Crystal	Space group	System	expt.	Method	Remark	Result
Ti$_2$IrRhSb$_2$	P$\bar{4}$m2, #115	-	-	hybrid DFT (HSE06)	doubtful: it includes the strain energy of another functional's geometry	mixing energy relative to TiRhSb and TiIrSb in the F$\bar{4}$3m structure 0.122 meV/atom
cubic perovskite calcium titanium oxide	-	-	-	DFT (PBEsol)	without LO-TO splitting	top zone-centre optical mode 589 cm^-1
V4Cr	R-3m	at 12 GPa	-	BEEF-vdW	-	density of states within about 0.2 eV of the Fermi energy 1.375 states/eV per atom
KCuH2	I-42d	-	-	DFT (PBEsol)	-	volume per atom 13.1 Å^3/atom
FrAlS2	C2/c	-	-	DFT (r2SCAN)	-	mass per unit volume 4.003 g cm⁻³; mean nearest-neighbour distance 2.634 angstrom; length of lattice vector a 7.641 angstrom; unit cell dimension b 12.66 angstrom; unit-cell parameter c 5.812 angstrom; ∠(a, c) of the conventional cell 112.0 deg
BaPdSnSi$_2$	I4mm, #107	-	-	DFT (PBEsol)	-	volume per atom 21.8 Å^3/atom
Hf$_5$AlC$_2$	P$\bar{6}$m2, #187	-	-	PET-OMAD-S (machine-learned potential)	-	second-order elastic constant C$_{44}$ 60.79 GPa; Voigt-Reuss-Hill Poisson ratio ν$_{VRH}$ 0.253; v$_L$ (polycrystal) 4.328 km s⁻¹; aggregate shear-wave velocity V$_S$ 2.489 km s⁻¹; Debye temperature derived from elastic moduli 320.5 K
Ra2AsI	R-3m	-3% uniaxial strain along [11-20]	-	DFT (PBEsol)	-	volume per atom 43.4 Å^3/atom
Na2LiRhH6	P-3m1	-	-	HSE12s	-	calculated VBM–CBM gap 3.99 eV
KVOBr$_3$Cl	P1, #1	-	-	r²SCAN+rVV10	-	lowest zone-centre optic mode frequency (negative when imaginary) 66.37 cm^-1
SrZnAs	C2/m, #12	on the lattice of SrZnP	-	hybrid DFT (HSE06)	-	calculated minimum vertical band gap 1.393 eV
AgLiIn$_2$Se$_4$	I$\bar{4}$, #82	on the lattice of NaLiIn2Se4	-	hybrid DFT (HSE06)	-	calculated minimum vertical band gap 1.646 eV
KLi$_2$Sb	Fm$\bar{3}$m, #225	-	-	DFT (r2SCAN)	-	volume per atom 23.4 Å^3/atom
C$_2$BiSbO$_6$	R3m, #160	-	-	DFT (LDA)	doubtful: the cell and its end members may not have kept one structure	mixing energy relative to CBiO$_3$ and CSbO$_3$ in the R$\bar{3}$m structure 0.932 meV/atom
CdAs$_2$ (cadmium diarsenide)	I4$_1$22, #98	+1.6% uniaxial strain along [001], other dimensions held	unstrained CdAs2 (I4122): band gap 1.0 eV (approximate value, crystalline)	hybrid DFT (HSE06)	-	calculated VBM–CBM gap 0.75 eV
Ti$_4$ZrC$_4$	I4/m, #87	-	-	OFR2	-	volume per atom 11.8 Å^3/atom